DFT results

formula & system & functional & remark & result \\
\hline
aqueous conversion of [Cu(C2H3O2)(H2O)] (linear, singlet, ligand bound by 1 carboxyl O) to [Cu(C2H3O2)(H2O)3] (tetrahedral, singlet, ligand bound by 1 carboxyl O) & balanced by liquid water; ligand, in any protonation state: acetate & PBE0-D3(BJ)/SMD//B3LYP-D4 with no outer waters & not checked against measurements & standard Gibbs energy change at 25 °C 32.5 kJ/mol \\
an O vacancy in amorphous In-Zn oxide (In:Zn = 1:1) & 162-atom sample no. 5, Fermi level at the conduction band minimum, against ½O2 & HSE06 (relaxed in HSE06) & a learned potential made the glass; not checked against measurements; the highest saddle's energy is only estimated; corrected for the glass's own relaxation & lowest formation energy plus long-range migration barrier (charge +2) 2.84 eV \\